Compound, Case, Functional, Remark, Thermodynamic threshold energy at 0 K [eV]
the gas-phase dissociative electron attachment e⁻ + IrHF2 → IrHF⁻ + F, -, CCSD(T)//ωB97X-D3(BJ), not checked against measurements, 2.12
gas-phase dissociative electron attachment e⁻ + TaCl3(OMe) → TaCl2(OMe) + Cl⁻, -, r2SCAN-D4//ωB97X-D3(BJ), not checked against measurements, 0.84
gas-phase dissociative electron attachment e⁻ + In(NMe2)3 → In(NMe2)2⁻ + NMe2, -, PBE0-D3(BJ)//ωB97X-D3(BJ), not checked against measurements, 0.21
gas-phase DEA reaction CuCl2 + e⁻ → CuCl + Cl⁻, -, r2SCAN-D4//ωB97X-D3(BJ), not checked against measurements; the double hybrid and the other functionals disagree, -0.37
the gas-phase dissociative ionization e⁻ + acnac → CH3CCHC(O)CH3 + NMe⁺ (rearranged) + 2 e⁻, parent molecule: the neutral radical of the 4-methylamino-3-penten-2-onato ligand, ωB97M-V//ωB97X-D3(BJ), not checked against measurements, 11.64
gas-phase dissociative ionization e⁻ + Mo(MeCp)(CO)(NO) → Mo(MeCp)(CO) + NO⁺ + 2 e⁻, -, B2GP-PLYP-D3(BJ)//ωB97X-D3(BJ), not checked against measurements; a ground state's spin is unsure; spin-contaminated, 13.27
gas-phase ion-pair formation e⁻ + RhCp2 → RhCp⁺ + Cp⁻ + e⁻, -, PBE0-D3(BJ)//ωB97X-D3(BJ), not checked against measurements, 8.53
gas-phase dissociative electron attachment e⁻ + GeMe3(NH2) → GeMe3 + NH2⁻, -, ωB97M-V//ωB97X-D3(BJ), not checked against measurements, 3.12